Calculated properties

compound & space group & case & functional & result \\
\hline
2H-molybdenum ditelluride & P63/mmc, hexagonal & +0.5% uniaxial deformation along [11-20] & LDA & total energy per atom referenced to zero strain 0.235 meV/atom; σ_uniaxial (tensile > 0) 0.616 GPa \\
monoclinic ordered InP0.2As0.8 & Cm, monoclinic & -1.5% equibiaxial strain in (001) & HSEsol & calculated bandgap 0.49 eV \\